PBE+D3(BJ) predicts that Cu2AsF (#115) (remark: doubtful: it relaxed to a cell whose proportions differ from the given one's by over 8%) has a mean density of states in a window of roughly ±0.2 eV centred on E_F of 0.241 states/eV per atom and a mean Fermi velocity ⟨v_F⟩ of 6.723 10⁵ m/s.